Relaxed structures from a DFT study of these cases:
- an O vacancy with added F near the interface of monoclinic HfO2(001) on amorphous SiO2
- an O vacancy near the interface of monoclinic HfO2(001) on amorphous SiO2

They can include metastable forms and reference structures, such as a clean host or a free molecule. Learned potentials proposed many of the starting structures, and made any amorphous part.

A periodic cell (FHf50O177Si39, charge -1), relaxed in r2SCAN:
267
Lattice="11.4649 0 0 0.1224 11.5557 0 0 0 26.6217" pbc="T T T"
O 0.523 4.121 0.011
O 2.91 8.624 0.04
O 10.453 1.861 0.099
O 7.955 8.892 0.121
O 1.192 6.748 0.184
O 3.559 11.391 0.226
O 6.177 4.227 0.316
O 9.661 5.328 0.539
O 0.619 9.302 0.525
O 7.463 0.332 0.593
O 5.475 7.103 0.679
Hf 5.657 11.469 0.702
F 2.842 2.601 0.848
Hf 3.581 6.785 0.907
Hf 10.025 9.043 0.988
Hf 0.839 2.195 1.132
Hf 7.799 4.521 1.245
Hf 9.132 0.815 1.382
Hf 4.804 3.25 1.441
Hf 2.452 10.114 1.514
Hf 0.168 5.583 1.56
Hf 6.834 8.029 1.662
O 1.228 0.317 1.77
O 8.324 2.713 1.831
O 3.716 4.977 1.846
O 5.882 9.769 1.908
O 10.652 7.364 2
O 5.517 1.471 2.402
O 10.151 10.712 2.4
O 0.955 3.789 2.514
O 7.762 6.197 2.454
O 3.313 8.376 2.548
O 10.859 1.766 2.708
O 8.636 8.687 2.728
O 6.343 4.046 2.843
O 1.685 6.298 2.819
O 3.868 10.98 2.824
O 10.343 5.121 3.218
O 8.161 0.569 3.293
O 3.639 2.906 3.332
O 1.275 9.758 3.273
O 5.89 7.588 3.475
Hf 0.238 0.022 3.631
Hf 7.174 2.304 3.698
Hf 2.644 4.645 3.696
Hf 9.52 6.979 3.694
Hf 4.853 9.37 3.744
Hf 4.003 1.072 4.049
Hf 10.903 3.36 4.112
Hf 1.793 7.958 4.104
Hf 8.691 10.317 4.091
Hf 6.334 5.716 4.171
O 1.959 0.819 4.408
O 8.893 3.046 4.508
O 4.347 5.413 4.512
O 6.678 10.031 4.474
O 11.247 7.572 4.561
O 10.571 10.56 5.043
O 5.896 1.32 5.064
O 1.331 3.638 5.1
O 8.238 5.939 5.113
O 3.662 8.258 5.156
O 11.164 1.477 5.33
O 6.627 3.787 5.398
O 2.079 6.084 5.419
O 8.97 8.394 5.381
O 4.398 10.73 5.371
O 10.525 4.398 5.948
O 1.383 8.976 5.924
O 8.303 11.309 5.934
O 3.619 2.023 5.954
O 5.979 6.617 6.061
Hf 1.608 1.745 6.279
Hf 8.514 4.061 6.332
Hf 10.874 8.626 6.334
Hf 6.303 10.967 6.301
Hf 3.945 6.364 6.376
Hf 9.929 0.423 6.697
Hf 5.345 2.756 6.722
Hf 3.125 9.658 6.738
Hf 0.791 5.068 6.774
Hf 7.727 7.354 6.784
O 2.143 11.444 7.04
O 8.992 2.243 7.136
O 4.386 4.539 7.15
O 6.743 9.132 7.118
O 11.332 6.861 7.236
O 10.898 10.284 7.644
O 6.234 1.054 7.674
O 1.673 3.362 7.716
O 8.596 5.661 7.769
O 4.023 7.967 7.773
O 4.8 10.526 7.944
O 0.117 1.299 7.952
O 7.04 3.632 8.001
O 2.462 5.928 8.048
O 9.371 8.199 8.044
O 8.844 0.084 8.524
O 2.022 9.302 8.515
O 4.311 2.443 8.567
O 11.167 4.708 8.625
O 6.684 7.036 8.693
Hf 7.928 1.875 8.899
Hf 5.684 8.809 8.942
Hf 1.102 11.115 8.872
Hf 3.335 4.213 8.975
Hf 10.246 6.515 9.066
Hf 4.723 0.6 9.287
Hf 0.179 2.897 9.369
Hf 7.117 5.207 9.427
Hf 9.394 9.839 9.351
Hf 2.507 7.558 9.45
O 2.722 0.254 9.671
O 7.41 9.531 9.739
O 9.655 2.436 9.874
O 5.109 4.9 9.864
O 0.542 7.105 9.924
O 11.271 10.124 10.205
O 6.608 0.833 10.26
O 2.039 3.17 10.312
O 8.975 5.374 10.4
O 4.439 7.731 10.401
O 0.474 0.989 10.549
O 7.344 3.289 10.539
O 5.15 10.226 10.521
O 2.838 5.596 10.643
O 9.702 7.905 10.746
O 4.333 1.602 11.09
O 2.118 8.841 11.117
O 8.98 10.954 11.144
O 11.267 3.87 11.265
Hf 2.327 1.204 11.53
O 6.726 6.116 11.531
Hf 9.226 3.622 11.585
Hf 4.721 5.919 11.627
Hf 7.072 10.452 11.608
Hf 0.122 8.245 11.714
Hf 6.147 2.188 11.794
Hf 10.765 11.531 11.829
Hf 3.861 9.463 11.902
Hf 1.566 4.586 12.037
Hf 8.421 7.021 12.381
O 7.544 8.757 12.389
O 3.032 11.139 12.367
O 5.018 3.845 12.484
O 1.468 6.872 12.574
O 11.017 9.832 12.715
O 9.652 1.65 12.799
O 7.22 0.661 12.884
O 2.548 2.882 12.857
O 4.01 7.722 13.021
O 7.62 3.067 13.055
O 9.364 4.934 13.084
O 5.465 10.495 13.095
O 0.701 0.653 13.156
O 10.49 7.071 13.205
O 3.3 5.394 13.274
Si 4.011 3.093 13.543
O 4.785 1.585 13.627
Si 8.262 1.698 13.647
Si 2.721 6.883 13.594
O 0.49 4.78 13.673
Si 10.592 5.571 13.947
Si 5.032 0.031 14.248
O 1.599 9.809 14.272
O 8.044 6.898 14.361
Si 0.832 11.277 14.467
O 3.918 3.543 15.047
O 2.29 7.387 15.077
O 3.931 11.019 15.1
O 10.785 11.021 15.054
O 8.214 1.661 15.272
O 6.15 0.218 15.389
O 10.367 5.34 15.54
Si 1.593 8.78 15.54
O 8.935 9.108 15.486
O 1.521 0.396 15.722
Si 8.208 7.661 15.753
O 11.503 8.628 15.942
Si 10.322 9.758 15.973
Si 6.901 1.361 16.23
Si 2.896 11.101 16.322
O 6.008 2.715 16.429
O 6.761 7.848 16.433
Si 4.621 3.57 16.485
O 2.426 9.578 16.695
O 4.809 5.136 16.816
O 9.048 6.931 16.966
Si 10.234 5.841 17.07
O 3.525 2.946 17.48
O 0.169 6.508 17.531
O 10.154 10.287 17.473
O 3.404 0.298 17.594
O 7.219 0.753 17.691
O 4.563 7.677 17.683
Si 6.075 8.288 17.813
O 6.293 9.878 17.904
Si 4.199 6.114 17.963
O 2.619 5.924 18.132
O 9.948 4.713 18.242
Si 3.058 1.69 18.364
O 1.471 1.729 18.636
Si 7.016 11.075 18.721
Si 1.191 6.318 18.76
Si 10.032 10.553 19.047
O 6.645 7.656 19.21
O 4.952 5.641 19.31
O 10.726 0.345 19.38
O 8.444 10.669 19.389
O 1.322 7.684 19.587
O 3.944 1.763 19.696
Si 10.651 4.373 19.701
O 0.607 5.158 19.725
Si 0.348 1.463 19.782
O 10.954 2.811 19.933
O 10.716 9.34 19.877
O 5.936 11.434 19.858
Si 6.124 6.409 20.109
O 1.776 10.107 20.332
O 7.356 5.421 20.385
Si 0.704 8.883 20.451
Si 4.785 0.805 20.686
O 9.754 4.817 20.977
O 1.166 0.999 21.118
O 5.449 6.822 21.533
Si 2.152 11.21 21.475
O 3.758 11.504 21.476
O 5.769 1.715 21.566
Si 8.29 4.971 21.631
O 5.221 4.204 22.045
O 0.535 8.431 22
O 7.711 3.554 22.229
Si 6.195 2.976 22.471
Si 5.012 5.702 22.628
O 8.252 6.156 22.762
O 1.629 10.568 22.868
O 3.51 5.8 23.137
Si 0.725 9.29 23.371
O 5.953 5.864 23.934
O 10.75 9.752 23.922
O 5.97 2.451 23.984
Si 7.355 6.627 24.056
O 10.245 0.666 24.318
O 1.57 4.758 24.264
O 7.119 8.206 24.273
O 11.079 3.041 24.395
O 3.648 1.041 24.499
Si 3.117 5.057 24.538
O 8.306 10.453 24.507
O 1.315 8.347 24.55
O 10.627 5.548 24.738
O 3.857 3.646 24.825
Si 9.853 10.761 24.798
Si 4.65 2.244 24.922
Si 0.239 4.388 25.031
Si 11.118 1.663 25.212
Si 7.287 9.468 25.309
Si 2.734 11.551 25.331
O 8.096 6.077 25.395
O 1.184 1.373 25.742
O 5.953 10.249 25.727
O 3.461 6 25.757
Si 9.661 6.259 25.801
O 10.135 7.761 26.013
Si 1.393 8.231 26.161
O 5.133 1.885 26.44
O 10.01 10.764 26.418

A periodic cell (FHf50O177Si39, net moment 1 μB), relaxed in r2SCAN:
267
Lattice="11.4649 0 0 0.1224 11.5557 0 0 0 26.6217" pbc="T T T"
O 10.463 1.808 0.132
O 1.043 6.705 0.12
O 2.754 8.537 0.051
O 7.906 8.774 0.09
O 6.029 4.14 0.268
O 9.732 5.46 0.508
O 5.344 7.059 0.617
O 0.513 9.345 0.554
O 7.403 0.251 0.708
F 2.703 2.467 0.697
Hf 7.854 4.322 0.838
Hf 5.669 11.384 0.762
Hf 3.466 6.72 0.885
Hf 9.917 9.039 0.991
Hf 0.723 2.229 1.184
Hf 4.729 3.194 1.423
Hf 9.106 0.775 1.475
Hf 2.356 10.083 1.475
Hf 0.105 5.57 1.561
Hf 6.798 7.829 1.607
O 1.181 0.324 1.696
O 3.611 4.892 1.79
O 8.279 2.682 1.867
O 5.898 9.643 1.859
O 10.63 7.393 1.982
O 7.725 6.048 2.314
O 5.477 1.422 2.374
O 10.115 10.66 2.426
O 0.882 3.757 2.512
O 3.271 8.368 2.513
O 3.909 11 2.544
O 10.811 1.728 2.73
O 8.561 8.64 2.7
O 6.172 3.947 2.834
O 1.685 6.283 2.759
O 10.34 5.12 3.22
O 1.266 9.75 3.236
O 8.139 0.545 3.333
O 3.517 2.831 3.257
O 5.86 7.509 3.425
Hf 4.845 9.309 3.648
Hf 0.338 11.548 3.642
Hf 7.136 2.319 3.682
Hf 2.618 4.615 3.678
Hf 9.478 6.954 3.662
Hf 3.981 1.03 3.99
Hf 10.856 3.354 4.144
Hf 6.326 5.614 4.088
Hf 1.768 7.926 4.087
Hf 8.653 10.265 4.099
O 1.946 0.755 4.369
O 6.642 9.992 4.436
O 8.868 3.03 4.508
O 4.319 5.364 4.466
O 11.214 7.553 4.53
O 5.859 1.292 5.027
O 10.552 10.542 5.035
O 1.307 3.621 5.083
O 8.213 5.907 5.058
O 3.65 8.225 5.107
O 4.344 10.704 5.242
O 11.159 1.453 5.317
O 6.613 3.761 5.374
O 2.056 6.071 5.377
O 8.945 8.37 5.351
O 3.6 2.014 5.891
O 10.505 4.383 5.948
O 1.362 8.962 5.882
O 8.274 11.255 5.939
O 5.964 6.574 6.005
Hf 1.599 1.728 6.261
Hf 8.488 4.05 6.332
Hf 3.945 6.346 6.333
Hf 10.85 8.608 6.315
Hf 6.261 10.955 6.252
Hf 9.905 0.404 6.692
Hf 5.317 2.733 6.697
Hf 7.687 7.331 6.747
Hf 3.108 9.638 6.691
Hf 0.785 5.057 6.765
O 2.137 11.431 7.006
O 8.98 2.229 7.118
O 4.373 4.523 7.12
O 6.71 9.111 7.072
O 11.326 6.851 7.213
O 6.221 1.039 7.643
O 10.887 10.267 7.625
O 1.663 3.345 7.693
O 8.583 5.654 7.746
O 4.014 7.954 7.729
O 0.11 1.285 7.932
O 4.777 10.525 7.877
O 7.029 3.625 7.984
O 2.453 5.914 8.016
O 9.358 8.189 8.015
O 8.848 0.085 8.518
O 4.29 2.43 8.528
O 2.015 9.291 8.469
O 11.162 4.705 8.608
O 6.668 7.029 8.66
Hf 1.102 11.106 8.85
Hf 7.928 1.875 8.893
Hf 5.677 8.806 8.905
Hf 3.334 4.211 8.954
Hf 10.242 6.517 9.047
Hf 4.719 0.592 9.259
Hf 9.392 9.826 9.335
Hf 0.171 2.891 9.356
Hf 7.117 5.204 9.416
Hf 2.507 7.554 9.419
O 2.719 0.25 9.644
O 7.401 9.531 9.71
O 5.112 4.898 9.845
O 9.648 2.449 9.87
O 0.539 7.109 9.895
O 6.606 0.84 10.238
O 11.271 10.125 10.184
O 2.034 3.176 10.287
O 8.979 5.387 10.399
O 4.441 7.736 10.365
O 0.474 0.992 10.528
O 7.347 3.302 10.525
O 5.145 10.238 10.48
O 2.841 5.604 10.617
O 9.698 7.921 10.723
O 4.333 1.617 11.053
O 2.124 8.852 11.074
O 8.982 10.953 11.127
O 11.269 3.881 11.254
Hf 2.329 1.217 11.506
O 6.734 6.133 11.53
Hf 9.235 3.653 11.593
Hf 4.728 5.932 11.608
Hf 7.072 10.465 11.582
Hf 0.131 8.261 11.683
Hf 6.144 2.202 11.773
Hf 10.766 11.542 11.812
Hf 3.861 9.477 11.869
Hf 1.57 4.6 12.017
O 3.036 11.151 12.34
Hf 8.437 7.049 12.39
O 7.548 8.773 12.379
O 5.023 3.862 12.469
O 1.483 6.893 12.549
O 11.034 9.845 12.694
O 9.656 1.661 12.784
O 2.555 2.9 12.834
O 7.221 0.677 12.865
O 7.622 3.086 13.034
O 4.019 7.741 12.993
O 0.715 0.681 13.13
O 9.393 4.934 13.142
O 5.468 10.519 13.071
O 10.513 7.083 13.162
O 3.312 5.413 13.258
Si 4.012 3.115 13.527
O 4.786 1.606 13.598
Si 8.264 1.716 13.627
Si 2.731 6.903 13.574
O 0.516 4.796 13.661
Si 10.637 5.612 13.962
Si 5.04 0.058 14.226
O 1.616 9.848 14.261
O 8.142 6.98 14.394
Si 0.85 11.317 14.448
O 3.913 3.545 15.04
O 10.795 11.06 15.017
O 2.298 7.419 15.055
O 3.94 11.048 15.084
O 8.215 1.698 15.253
O 6.142 0.269 15.382
Si 1.609 8.815 15.523
O 10.548 5.501 15.591
O 8.945 9.186 15.645
O 1.532 0.431 15.715
Si 8.267 7.697 15.813
O 11.517 8.672 15.93
Si 10.371 9.836 16.003
Si 6.903 1.413 16.213
Si 2.91 11.136 16.307
O 6.015 2.773 16.43
Si 4.617 3.617 16.476
O 6.803 7.8 16.478
O 2.439 9.611 16.686
O 4.738 5.196 16.792
O 9.095 6.953 17.026
Si 10.35 5.95 17.135
O 3.549 2.982 17.501
O 10.357 10.461 17.485
O 3.429 0.322 17.586
O 7.242 0.802 17.673
O 0.188 6.729 17.728
O 4.611 7.74 17.72
Si 6.139 8.302 17.846
O 6.429 9.884 17.886
Si 4.218 6.181 17.975
O 2.64 6.091 18.233
O 10.117 4.759 18.269
Si 3.163 1.708 18.391
Si 7.12 11.101 18.691
O 1.609 1.747 18.808
Si 1.243 6.48 18.922
Si 10.162 10.682 19.055
O 5.009 5.646 19.28
O 6.667 7.689 19.274
O 8.568 10.755 19.352
O 10.839 0.447 19.526
O 4.133 1.77 19.672
Si 10.761 4.458 19.761
O 0.694 5.274 19.845
Si 0.47 1.55 19.935
O 1.402 7.779 19.879
O 10.858 9.465 19.871
O 6.048 11.389 19.861
O 11.105 2.913 20.064
Si 6.148 6.408 20.126
O 7.387 5.424 20.396
Si 0.773 9.062 20.598
O 1.929 10.216 20.622
Si 4.982 0.841 20.675
O 9.812 4.908 20.996
O 1.271 1.089 21.317
O 6.016 1.709 21.533
O 3.827 0.073 21.562
Si 8.344 5.03 21.639
O 5.444 6.754 21.559
Si 2.363 11.384 21.651
O 5.263 4.119 22.035
O 0.442 8.888 22.182
O 7.814 3.612 22.279
Si 6.326 2.974 22.478
Si 5.023 5.608 22.633
O 8.264 6.224 22.758
O 3.511 5.686 23.131
O 2.017 10.808 23.272
Si 0.695 9.663 23.558
O 5.986 5.725 23.933
O 6.072 2.416 23.983
O 10.946 10.573 24.045
Si 7.329 6.595 24.053
O 3.741 1.062 24.196
O 1.567 4.484 24.206
O 6.914 8.135 24.271
O 10.899 3.005 24.46
Si 3.08 4.939 24.516
O 8.348 10.188 24.458
O 9.225 1.034 24.573
O 1.171 8.596 24.636
O 10.719 5.592 24.706
O 3.902 3.575 24.824
Si 2.568 0.233 24.918
Si 4.742 2.214 24.874
Si 9.628 11.037 24.902
Si 0.207 4.319 25.008
Si 7.226 9.366 25.296
Si 9.716 2.357 25.355
O 8.15 6.148 25.383
O 3.301 5.91 25.736
Si 9.736 6.335 25.748
O 5.953 10.251 25.714
O 8.57 3.344 25.82
O 10.198 7.861 25.913
Si 1.207 8.217 26.212
O 3.107 11.078 26.275
O 5.003 1.692 26.39
O 9.861 10.842 26.493
O 0.498 4.055 26.614

A periodic cell (FHf50O177Si39, charge -2, net moment 1 μB), relaxed in r2SCAN:
267
Lattice="11.4649 0 0 0.1224 11.5557 0 0 0 26.6217" pbc="T T T"
O 2.823 8.65 0.013
O 10.46 1.856 0.123
O 7.942 8.79 0.1
O 1.117 6.795 0.161
O 3.534 11.358 0.219
O 6.093 4.309 0.348
O 9.793 5.476 0.478
O 5.374 7.16 0.574
O 0.567 9.375 0.58
O 7.435 0.308 0.665
Hf 5.641 11.419 0.736
F 2.854 2.703 0.839
Hf 7.94 4.347 0.808
Hf 3.506 6.793 0.875
Hf 0.836 2.178 1.033
Hf 9.973 9.065 0.982
Hf 9.118 0.794 1.441
Hf 4.81 3.262 1.459
Hf 0.17 5.574 1.534
Hf 2.438 10.112 1.517
Hf 6.815 7.883 1.613
O 1.232 0.325 1.779
O 8.286 2.708 1.872
O 3.707 5.007 1.852
O 5.904 9.692 1.899
O 10.647 7.398 1.979
O 7.766 6.086 2.32
O 5.488 1.427 2.417
O 10.138 10.678 2.425
O 0.947 3.766 2.47
O 3.295 8.361 2.522
O 10.842 1.734 2.711
O 8.59 8.662 2.708
O 1.676 6.301 2.793
O 3.895 10.949 2.803
O 6.205 3.96 2.905
O 10.364 5.114 3.186
O 8.152 0.546 3.327
O 3.59 2.876 3.326
O 1.281 9.757 3.291
O 5.874 7.51 3.424
Hf 0.238 0.02 3.63
Hf 9.493 6.948 3.626
Hf 7.163 2.316 3.686
Hf 2.641 4.631 3.663
Hf 4.872 9.326 3.702
Hf 4.01 1.053 4.029
Hf 10.903 3.344 4.071
Hf 6.344 5.634 4.091
Hf 1.775 7.944 4.084
Hf 8.681 10.28 4.086
O 1.964 0.788 4.413
O 8.901 3.034 4.505
O 4.342 5.38 4.508
O 11.223 7.556 4.539
O 6.672 9.989 4.477
O 10.565 10.539 5.046
O 5.889 1.3 5.07
O 1.323 3.617 5.08
O 8.231 5.91 5.065
O 3.656 8.232 5.131
O 11.165 1.457 5.324
O 4.394 10.7 5.35
O 6.643 3.763 5.41
O 2.071 6.067 5.397
O 8.953 8.371 5.359
O 10.53 4.394 5.924
O 1.377 8.95 5.92
O 8.298 11.277 5.944
O 3.621 2.013 5.951
O 5.981 6.598 6.023
Hf 1.612 1.734 6.257
Hf 8.529 4.049 6.309
Hf 3.958 6.348 6.334
Hf 10.861 8.611 6.303
Hf 6.292 10.957 6.28
Hf 9.927 0.405 6.679
Hf 5.348 2.739 6.709
Hf 0.792 5.056 6.742
Hf 7.71 7.333 6.74
Hf 3.124 9.64 6.705
O 2.144 11.43 7.03
O 9.001 2.233 7.133
O 4.394 4.529 7.145
O 6.737 9.115 7.107
O 11.328 6.846 7.218
O 10.9 10.273 7.636
O 6.24 1.045 7.675
O 1.676 3.359 7.705
O 8.598 5.658 7.75
O 4.028 7.96 7.753
O 0.123 1.293 7.943
O 4.801 10.522 7.93
O 7.049 3.624 8.002
O 2.464 5.924 8.028
O 9.37 8.193 8.024
O 8.854 0.081 8.523
O 2.028 9.295 8.499
O 4.313 2.434 8.563
O 11.16 4.698 8.61
O 6.68 7.023 8.677
Hf 1.108 11.106 8.849
Hf 7.939 1.87 8.888
Hf 3.338 4.21 8.948
Hf 5.69 8.801 8.917
Hf 10.251 6.513 9.034
Hf 4.731 0.591 9.271
Hf 0.182 2.892 9.35
Hf 9.399 9.829 9.329
Hf 7.126 5.199 9.404
Hf 2.515 7.551 9.416
O 2.728 0.244 9.666
O 7.414 9.523 9.731
O 9.662 2.436 9.882
O 5.119 4.899 9.852
O 0.545 7.111 9.897
O 11.273 10.118 10.192
O 6.616 0.828 10.254
O 2.041 3.165 10.3
O 8.979 5.382 10.404
O 4.44 7.726 10.387
O 0.48 0.986 10.535
O 7.353 3.291 10.533
O 5.158 10.223 10.507
O 2.84 5.592 10.617
O 9.703 7.91 10.729
O 4.341 1.597 11.082
O 2.122 8.853 11.092
O 8.983 10.954 11.134
O 11.274 3.881 11.256
Hf 2.334 1.206 11.511
O 6.733 6.126 11.535
Hf 9.237 3.64 11.582
Hf 4.731 5.926 11.597
Hf 7.079 10.452 11.591
Hf 0.13 8.259 11.678
Hf 6.155 2.191 11.775
Hf 10.765 11.537 11.806
Hf 3.857 9.473 11.88
Hf 1.576 4.59 12.011
Hf 8.437 7.029 12.366
O 7.563 8.762 12.39
O 3.041 11.149 12.37
O 5.025 3.845 12.459
O 1.475 6.884 12.541
O 11.03 9.842 12.697
O 9.659 1.654 12.796
O 2.554 2.89 12.846
O 7.224 0.668 12.877
O 7.623 3.079 13.044
O 4.007 7.755 13.021
O 0.707 0.664 13.136
O 9.399 4.922 13.121
O 5.475 10.503 13.083
O 3.314 5.415 13.241
O 10.506 7.08 13.176
Si 4.021 3.101 13.519
O 4.777 1.591 13.624
Si 8.265 1.709 13.633
Si 2.722 6.896 13.567
O 0.523 4.794 13.664
Si 10.634 5.598 13.948
Si 5.028 0.036 14.233
O 1.597 9.81 14.255
O 8.083 6.913 14.363
Si 0.831 11.279 14.437
O 3.956 3.595 15.012
O 10.779 11.033 15.018
O 2.268 7.382 15.055
O 3.936 11.002 15.088
O 8.207 1.683 15.261
O 6.134 0.246 15.386
Si 1.579 8.777 15.518
O 8.915 9.135 15.527
O 10.495 5.454 15.568
O 1.52 0.39 15.701
Si 8.219 7.665 15.761
O 11.485 8.64 15.916
Si 10.319 9.788 15.961
Si 6.895 1.39 16.215
Si 2.892 11.09 16.3
O 6.005 2.746 16.437
O 6.763 7.799 16.441
Si 4.61 3.597 16.47
O 2.413 9.569 16.678
O 4.753 5.159 16.842
O 9.056 6.946 16.982
Si 10.292 5.919 17.103
O 3.492 2.936 17.416
O 10.203 10.368 17.447
O 3.401 0.284 17.575
O 7.231 0.772 17.669
O 0.15 6.663 17.677
O 4.576 7.707 17.703
Si 6.103 8.278 17.822
O 6.37 9.863 17.869
Si 4.182 6.154 17.994
O 10.02 4.74 18.232
O 2.6 6.036 18.2
Si 3.081 1.687 18.334
O 1.506 1.73 18.655
Si 7.055 11.08 18.687
Si 1.191 6.411 18.885
Si 10.072 10.6 19.025
O 6.649 7.655 19.235
O 4.942 5.659 19.328
O 10.765 0.376 19.414
O 8.484 10.705 19.363
O 4.026 1.789 19.624
Si 10.684 4.395 19.708
Si 0.392 1.49 19.812
O 0.635 5.182 19.775
O 1.325 7.701 19.831
O 10.756 9.37 19.819
O 5.955 11.405 19.811
O 10.992 2.836 19.938
Si 6.128 6.401 20.131
O 7.356 5.397 20.371
O 1.802 10.177 20.419
Si 4.861 0.839 20.631
Si 0.689 8.992 20.554
O 9.76 4.829 20.965
O 1.215 1.06 21.154
O 3.714 0.035 21.46
O 5.896 1.735 21.459
Si 2.238 11.298 21.533
Si 8.298 4.977 21.625
O 5.475 6.782 21.572
O 5.223 4.155 22.041
O 0.365 8.759 22.121
O 7.737 3.569 22.254
Si 6.23 2.95 22.463
Si 5.031 5.645 22.655
O 8.261 6.183 22.728
O 1.845 10.689 22.975
O 3.525 5.776 23.147
Si 0.692 9.631 23.467
O 5.96 2.336 23.928
O 6.011 5.743 23.94
Si 7.365 6.598 24.046
O 10.875 10.464 23.959
O 1.61 4.496 24.171
O 6.976 8.14 24.267
O 10.894 3.063 24.429
O 9.298 1.037 24.535
Si 3.103 4.992 24.523
O 8.326 10.241 24.471
O 3.546 1.139 24.563
O 1.159 8.582 24.598
O 10.791 5.646 24.687
O 3.998 3.693 24.838
Si 4.681 2.237 24.94
Si 9.663 11.029 24.87
Si 0.25 4.343 24.977
Si 9.742 2.366 25.328
Si 7.248 9.38 25.309
O 8.212 6.146 25.353
Si 2.39 0.507 25.633
O 3.296 5.973 25.74
Si 9.793 6.365 25.726
O 5.966 10.23 25.74
O 8.569 3.34 25.781
O 10.218 7.892 25.912
Si 1.276 8.298 26.184
O 5.166 1.864 26.45
O 9.909 10.85 26.468
O 0.556 4.099 26.575
